bare GaN(10-10), surface Ga atom (bonded to 3 N, and to Cl of the adsorbate; 0.1 Å below the adsorbate-free surface's top heavy atom; one of 2 alike) beside intact adsorbed TiCl4, coverage 1.01 per nm² by r2SCAN ΔSCF on r2SCAN+rVV10 geometries (remark: its lab check passed, but had no case like this; partly dissociated, with a bond stretched by over 18%) → core-level Ga 2p3/2 binding-energy shift (relative to the substrate's own line) 0.97 eV, initial-state part of the Ga 2p3/2 shift (relative to the substrate's own line) 0.91 eV, final-state (screening) part of the Ga 2p3/2 shift (relative to the substrate's own line) 0.06 eV